First-principles data

| formula | case | theory | remark | integrated IR absorption intensity per cell, polarised along the surface normal [km/mol] |
|---|---|---|---|---|
| (101)-oriented alpha-cristobalite SiO$_2$ with 4.9 Q3 Si-OH surface sites per nm² | band of the bend of OH bonded to Si (mixed with the antisymmetric Si-O stretch of O bonded to two Si; the higher in wavenumber of 2 such; one mode per cell) at the reacting site after the step O-SiMe3* + SiH(NMe2)3 → O-SiH(NMe2)2* + SiMe3(NMe2) (earlier: SiMe3(NMe2) binds at O-H and loses NMe2 as HNMe2), 1.6 nm² supercell | r²SCAN+rVV10 | not checked against measurements; the product may have lower forms | 2.0 |